Simulation summary

At the DFT (LDA) level, a neutral Si vacancy defect (site 4 of 4) in Ge$_{2}$Si in P3m1, #156 (36-atom host supercell, Si-rich regime) (remark: doubtful: it includes the strain energy of another functional's geometry) shows a formation energy of 3.08 eV.

According to PET-OMAD-S (machine-learned potential), the neutral Ge self-interstitial in alpha-germanium telluride (32-atom supercell at -1.6% equibiaxial strain parallel to (0001), Te-rich growth conditions) has a formation energy of 1.96 eV.

According to DFT-r2SCAN, a neutral N interstitial in Al2Cu in P-3m1 (27-atom cell, Cu-rich) (remark: doubtful) has a formation energy of 0.11 eV.

According to MACE-MPA-0 (machine-learned potential), a neutral O vacancy defect (next to 1 Si and 2 Sn) in Sn$_{2}$SiGeO$_{8}$ in Immm, #71 (supercell size: 24 atoms, reference: pure elements) has a formation energy of 4.21 eV.

According to RPBE, a neutral S-on-W antisite in WMoSSe3 in P3m1 (24-atom cell, from the pure elements) (remark: doubtful: it includes the strain energy of another functional's geometry) has a formation energy of 6.14 eV.

According to DFT-PBEsol, a neutral Sn vacancy defect (site 1 of 2) in Sn$_{4}$Ge$_{2}$HfSiO$_{16}$ in Fmmm, #69 (supercell size: 24 atoms, reference: pure elements) (remark: doubtful: it includes the strain energy of another functional's geometry) has a formation energy of 10.65 eV.

At the DFT-r2SCAN level, a neutral S vacancy defect in lithium thiophosphate in I$\bar{4}$2m, #121 (supercell size: 32 atoms, reference: pure elements) shows a formation energy of 1.93 eV.

According to PET-OMat-S (machine-learned potential), neutral Pb on the Te site in CdPbTe$_{2}$ in R$\bar{3}$m, #166 (supercell size: 28 atoms, reference: pure elements) has a formation energy of 1.55 eV.

According to SCAN, a neutral P-on-Sb antisite in Al3PAsSb in Cm (36-atom cell, from the pure elements) (remark: doubtful: it includes the strain energy of another functional's geometry) has a formation energy of -0.97 eV.

According to DFT-PBE, a neutral C vacancy defect (next to 6 Ta) in NbTa$_{2}$C$_{3}$ in P$\bar{3}$m1, #164 (supercell size: 24 atoms, reference: pure elements) (remark: doubtful: it includes the strain energy of another functional's geometry) has a formation energy of 0.80 eV.

At the DFT-PBE level, a neutral O vacancy defect (site 5 of 6) in Zn$_{2}$MgO$_{3}$ in P3m1, #156 (supercell size: 36 atoms, reference: pure elements) shows a formation energy of 4.27 eV.

At the DFT (LDA) level, a neutral Mg-on-In antisite in MgCdIn4O8 in F-43m (28-atom cell, from the pure elements) (remark: doubtful: it includes the strain energy of another functional's geometry) shows a formation energy of 0.01 eV.

According to DFT (LDA), a neutral Ga vacancy defect (site 2 of 5) in AlGa$_{5}$As$_{6}$ in P3m1, #156 (supercell size: 36 atoms, reference: pure elements) (remark: doubtful: it includes the strain energy of another functional's geometry) has a formation energy of 3.56 eV.

At the DFT (LDA) level, a neutral O vacancy (next to 2 Al and 1 Ge) in Al4GeO8 in C2/m (26-atom cell, from the pure elements) (remark: doubtful: it includes the strain energy of another functional's geometry) shows a formation energy of 6.03 eV.

According to DFT-r2SCAN, a neutral O vacancy defect in tetragonal rutile tin dioxide (24-atom host supercell, Sn-rich regime) (remark: doubtful: it includes the strain energy of another functional's geometry) has a formation energy of 1.80 eV.

At the PBEsol+D3(BJ) level, a neutral N vacancy defect (site 1 of 4) in germanium nitride in P31c, #159 (28-atom host supercell, N-rich regime) (remark: doubtful: it includes the strain energy of another functional's geometry) shows a formation energy of 2.70 eV.

At the MACE-MPA-0 (machine-learned potential) level, a neutral Hf vacancy defect (site 4 of 4) in Hf$_{4}$S$_{2}$Se$_{3}$Te$_{3}$ in P3m1, #156 (supercell size: 36 atoms, reference: pure elements) (remark: doubtful: it includes the strain energy of another functional's geometry) shows a formation energy of 4.46 eV.

At the DFT-PBE level, a neutral Ge vacancy defect (site 1 of 2) in Ge$_{5}$SiN$_{8}$ in I$\bar{4}$, #82 (supercell size: 28 atoms, reference: pure elements) (remark: doubtful: it includes the strain energy of another functional's geometry) shows a formation energy of 7.15 eV.

At the DFT-PBEsol level, a neutral Si vacancy defect (site 4 of 4) in TaTiSi$_{4}$ in Amm2, #38 (supercell size: 30 atoms, reference: pure elements) shows a formation energy of 0.41 eV.

At the rev-vdW-DF2 level, a neutral interstitial O atom in CV$_{2}$ in P$\bar{3}$m1, #164 (27-atom host supercell, V-rich regime) (remark: doubtful: it includes the strain energy of another functional's geometry) shows a formation energy of -3.26 eV.

At the DFT-PBEsol level, neutral Si on the Ge site in Pt$_{2}$GeSi in Pmma, #51 (supercell size: 32 atoms, reference: pure elements) shows a formation energy of -0.62 eV.

According to DFT-r2SCAN, a neutral interstitial O atom in TaZrB$_{4}$ in P6/mmm, #191 (supercell size: 24 atoms, reference: pure elements) (remark: doubtful: it includes the strain energy of another functional's geometry) has a formation energy of 2.02 eV.

According to r2SCAN+rVV10, neutral Se on the S site (site 3 of 7) in VMo$_{3}$S$_{7}$Se in Cm, #8 (supercell size: 24 atoms, reference: pure elements) (remark: doubtful: it includes the strain energy of another functional's geometry) has a formation energy of 0.57 eV.

According to DFT-r2SCAN, neutral Ge on the Sn site in Sn$_{2}$Si$_{5}$Ge$_{7}$ in Imm2, #44 (supercell size: 28 atoms, reference: pure elements) has a formation energy of -0.18 eV.

According to PET-OMat-S+D3(BJ) (machine-learned potential), a neutral K vacancy in KCd4P3 in R-3m (under -3% of biaxial strain in the (0001) plane, 32-atom cell, from the pure elements) has a formation energy of 2.13 eV.

At the DFT-PBEsol level, a neutral Hf vacancy in HfMoN2 in P3m1 (36-atom cell, from the pure elements) shows a formation energy of 0.36 eV.

At the DFT-PBEsol level, a neutral O vacancy in MgO in Fm-3m (54-atom cell, Mg-rich) shows a formation energy of 1.25 eV.

According to SevenNet-0 (machine-learned potential), a neutral Ag vacancy in Ag2CO3 in P21/m (36-atom cell, from the pure elements) has a formation energy of 0.12 eV.

According to r2SCAN+D3(BJ)-ATM, a neutral Sc vacancy defect (site 1 of 2) in AlSc$_{3}$N$_{4}$ in R$\bar{3}$m, #166 (supercell size: 32 atoms, reference: pure elements) (remark: doubtful) has a formation energy of 10.54 eV.

At the PET-OMat-S (machine-learned potential) level, neutral Ga on the Zn site in zinc gallate spinel (supercell size: 28 atoms, reference: pure elements) shows a formation energy of 0.91 eV.

According to PET-OMat-S (machine-learned potential), a neutral Br-on-Cl antisite (site 2 of 2) in K5Cl3Br2 in C2/m (30-atom cell, from the pure elements) has a formation energy of 0.47 eV.

At the DFT (LDA) level, a neutral interstitial C atom in TaScB$_{4}$ in Pmmm, #47 (supercell size: 24 atoms, reference: pure elements) (remark: doubtful: it includes the strain energy of another functional's geometry) shows a formation energy of 5.51 eV.